r2SCAN meta-GGA run on CeRu2P2 (I4/mmm, no. 139) finished: V/N = 16.2 Å³ per atom
HSE06 hybrid DFT run on RbLiZnO2 (I-4m2, no. 119) finished: calculated band gap E_g = 3.93 eV
r2SCAN+D4 run on N3S3Cl3 (R3m, no. 160) finished: V/N = 21.7 Å³ per atom
r2SCAN meta-GGA run on Sr3CdZn5O9 (Cc) finished: d_h = 1.2 pC/N, largest shear piezoelectric strain constant = 33.0 pC/N, k²_max (thickness-shear mode) = 24.3 %
r2SCAN meta-GGA run on NiRuBe2 (Fm-3m, no. 225) finished: formation enthalpy = -0.34 eV per atom
r2SCAN+rVV10 run on ScAg2In (Fm-3m) finished: magnetic moment per atom = 0.00 μB per atom
a calculation of effective masses (r2SCAN on HSE06's structure, without spin-orbit coupling) run on double perovskite Ba2YSbO6 finished: abs(E_v↑ − E_v↓) = 0.00 eV
r2SCAN meta-GGA run on CsVTeO6 (Ima2, no. 46) finished: formation enthalpy = -1.89 eV per atom
AMSET (r2SCAN's bands fitted to HSE06's, with spin-orbit coupling) run on Cs2LiBiBr6 (Fm-3m), temperature: 300, bands: hse06, carriers: holes, doping: 19 finished: AMSET thermopower at 300 K for 10¹⁹ cm⁻³ hole doping = 459 uV/K, peak thermoelectric power factor (PF) for holes calculated with AMSET at 300 K = 20.8 μW/(cm K²), p-type zT_max at 300 K for an assumed κ_lat = 0.44
r2SCAN meta-GGA run on LiMgIn (Pnma, no. 62) finished: transport spin polarization (negative if minority spins dominate) = 0.0 %
r2SCAN+rVV10 run on alpha-ZrNI (Pmmn) finished: frequency of the softest optical mode at the Brillouin-zone center = 40 cm^-1, highest zone-centre phonon wavenumber with the longitudinal-optical (LO) correction = 668 cm^-1, mean polar phonon frequency = 154 cm^-1
HSE06 hybrid DFT run on ZnGa2AsP2H3Se (P21) finished: V/N = 18.6 Å³ per atom